compound & space group & case & theory & remark & result \\
\hline
wurtzite AlN & P63mc & +1.5% biaxial strain in the (0001) plane & GGA-PBEsol & - & strain energy E$_{s}$ 6.335 meV per atom; mean biaxial stress (tension positive) 6.380 GPa \\
Sn4SiGe5 & Imm2 & +3% uniaxial strain along [010] & GFN1-xTB (tight binding) & - & strain energy E$_{s}$ 3.495 meV per atom; uniaxial stress (tension positive) 1.296 GPa \\
CdZnSSe & P3m1 & +1.5% biaxial strain in the (0001) plane & Stillinger-Weber (force field) & - & strain energy E$_{s}$ 4.546 meV per atom; mean biaxial stress (tension positive) 2.035 GPa \\
ZrSnHf$_{2}$Si$_{4}$O$_{16}$ & Immm & (001) biaxial strain, ε$_{∥}$ = -3.6%, ε$_{⊥}$ = 0 & PET-MAD-S 1.6 (machine-learned potential) & - & strain energy E$_{s}$ 52.37 meV per atom; mean biaxial stress (tension positive) -25.30 GPa \\
beta1-NiZn & - & -3% uniaxial deformation along [100] & PET-OMat-S (machine-learned potential) & - & strain energy E$_{s}$ 4.474 meV per atom; uniaxial stress (tension positive) -4.151 GPa \\
Ba$_{3}$ZrTi$_{2}$O$_{9}$ & P4mm & +1.5% (001) biaxial strain & rigid-ion Morse (force field) & doubtful & strain energy E$_{s}$ 5.348 meV per atom; mean biaxial stress (tension positive) 4.089 GPa \\
ordered Si$_{0.5}$Ge$_{2.5}$N$_{4}$ & Pm & -0.75% (010) biaxial strain & GGA-PBEsol & - & strain energy E$_{s}$ 2.151 meV per atom; mean biaxial stress (tension positive) -3.230 GPa \\
willemite-II Si3N4 & I-43d & +3% uniaxial strain along [001], other dimensions held & GFN1-xTB (tight binding) & - & strain energy E$_{s}$ 8.972 meV per atom; uniaxial stress (tension positive) 9.091 GPa \\
Ge3Si13 & Cm & -1.6% biaxial strain in the (001) plane & Tersoff (force field) & - & strain energy E$_{s}$ 5.635 meV per atom; mean biaxial stress (tension positive) -2.799 GPa \\
TiSSe & - & sheet, +3% biaxial strain in its plane & GFN1-xTB (tight binding) & - & strain energy E$_{s}$ 9.035 meV per atom; avg. in-plane σ$_{2D}$ (tension > 0) 1.326 N/m \\
ordered Sn$_{0.5}$Ge$_{0.5}$Se$_{0.5}$Te$_{0.5}$ & R3m & +3% uniaxial deformation along [0001] & GGA-PBE & - & strain energy E$_{s}$ 1.960 meV per atom; uniaxial stress (tension positive) 0.726 GPa \\
NaFeSn$_{2}$O$_{6}$ & C2/c & (001) biaxial strain, ε$_{∥}$ = +1.6%, ε$_{⊥}$ = 0 & MACE-MPA-0 (machine-learned potential) & not the ground state & strain energy E$_{s}$ 3.554 meV per atom; mean biaxial stress (tension positive) 2.422 GPa \\
Ba$_{2}$Sb$_{2}$O$_{5}$ & P2$_{1}$/c & +1% (001) biaxial strain & r²SCAN & - & strain energy E$_{s}$ 1.463 meV per atom; mean biaxial stress (tension positive) 1.449 GPa \\
cubic BaTiO3 & Pm-3m & +3% biaxial strain in the (110) plane & GGA-PBEsol & - & strain energy E$_{s}$ 24.53 meV per atom; mean biaxial stress (tension positive) 10.06 GPa \\
ordered BaZr$_{0.5}$Ti$_{0.5}$O$_{3}$ & Fm$\bar{3}$m & -0.8% (110) biaxial strain & rigid-ion Morse (force field) & - & strain energy E$_{s}$ 1.841 meV per atom; mean biaxial stress (tension positive) -2.721 GPa \\
W$_{2}$MoSi$_{6}$ & C222 & +1.6% (100) biaxial strain & GGA-PBE & - & strain energy E$_{s}$ 10.26 meV per atom; mean biaxial stress (tension positive) 7.385 GPa \\
wurtzite SiC & - & -0.5% (0001) biaxial strain & GGA-PBE & - & strain energy E$_{s}$ 0.995 meV per atom; mean biaxial stress (tension positive) -2.991 GPa \\
InS & - & ultrathin sheet, in-plane uniaxial ε = -1.6%, ⊥ shortest lattice translation & GGA-PBE & - & strain energy E$_{s}$ 1.772 meV per atom; 2D uniaxial stress σ (positive in tension) -0.874 N/m \\
NaNbN$_{2}$ & R$\bar{3}$m & -1% uniaxial deformation along [1$\bar{1}$00] & r²SCAN & - & strain energy E$_{s}$ 1.571 meV per atom; uniaxial stress (tension positive) -4.084 GPa \\
ordered In$_{0.5}$GaAl$_{0.5}$Se$_{3}$ & R3 & -1% uniaxial deformation along [0001] & optB88-vdW & - & strain energy E$_{s}$ 0.592 meV per atom; uniaxial stress (tension positive) -0.833 GPa \\
B1 ZnO & - & (001) biaxial strain, ε$_{∥}$ = +4.5%, ε$_{⊥}$ = 0 & DFT-LDA & - & strain energy E$_{s}$ 48.37 meV per atom; mean biaxial stress (tension positive) 16.15 GPa \\
tetragonal BaNi$_{2}$As$_{2}$ & I4/mmm & +2.25% (001) biaxial strain & MACE-MPA-0 (machine-learned potential) & - & strain energy E$_{s}$ 4.975 meV per atom; mean biaxial stress (tension positive) 1.769 GPa \\
HfSnS$_{4}$ & Cmmm & -2% (001) biaxial strain & GGA-PBE & - & strain energy E$_{s}$ 7.037 meV per atom; mean biaxial stress (tension positive) -2.372 GPa \\
lautite (CuAsS) & - & -1% (001) biaxial strain & r²SCAN & - & strain energy E$_{s}$ 1.351 meV per atom; mean biaxial stress (tension positive) -1.038 GPa \\
ordered GaSe$_{0.625}$S$_{0.375}$ & Cm & -3.6% (100) biaxial strain & r2SCAN+D3(BJ) & doubtful & strain energy E$_{s}$ 28.23 meV per atom \\
ordered Hf$_{0.5}$Zr$_{0.5}$SiO$_{4}$ & I$\bar{4}$m2 & -1.5% (001) biaxial strain & PET-OMAD-S (machine-learned potential) & - & strain energy E$_{s}$ 6.107 meV per atom; mean biaxial stress (tension positive) -6.077 GPa \\
Ca$_{2}$SrP$_{2}$O$_{8}$ & R$\bar{3}$m & +3.6% uniaxial deformation along [0001] & PET-OMAD-S (machine-learned potential) & - & strain energy E$_{s}$ 7.766 meV per atom; uniaxial stress (tension positive) 5.605 GPa \\
Pd$_{5}$InAs & P4/mmm & +1% (001) biaxial strain & MACE-MPA-0 (machine-learned potential) & - & strain energy E$_{s}$ 1.682 meV per atom; mean biaxial stress (tension positive) 1.589 GPa \\
PdPb2 & I4/mcm & +4.5% biaxial strain in the (001) plane, other dimensions held & PET-OMat-S (machine-learned potential) & - & strain energy E$_{s}$ 34.48 meV per atom; mean biaxial stress (tension positive) 4.445 GPa \\
Cs$_{2}$SeBr$_{6}$ & Fm$\bar{3}$m & +2.4% uniaxial deformation along [111] & GGA-PBE & - & strain energy E$_{s}$ 0.724 meV per atom; uniaxial stress (tension positive) 0.268 GPa \\
InAlS$_{3}$ & R3c & [11$\bar{2}$0]–[0001] shear strain: +4.5% & PET-OMAD-S (machine-learned potential) & - & strain energy E$_{s}$ 3.906 meV per atom; shear component of the stress tensor 1.412 GPa \\
MoP & P6$_{3}$/mmc & +3% [1$\bar{1}$00] uniaxial strain, lateral dimensions fixed & GGA-PBEsol & - & strain energy E$_{s}$ 13.17 meV per atom; uniaxial stress (tension positive) 9.907 GPa \\